DFT results

Q: What does DFT-PBEsol give for Al₂GaInSc₂N₆ (space group C2, No. 5) (C2 ordering, 57% unlike pairs)?
A: The relative energy taking the C2 atomic ordering with 71% unlike-species pairs as zero is -8.632 meV per atom.